Simulation summary

We ran r²SCAN on Zr₂TiN [No. 71] and found that its rms Fermi velocity is 3.73 10⁵ m/s, its plasma energy along the a direction is 4.56 eV, its b-axis plasma frequency is 2.72 eV and its plasma energy along the c direction is 2.99 eV.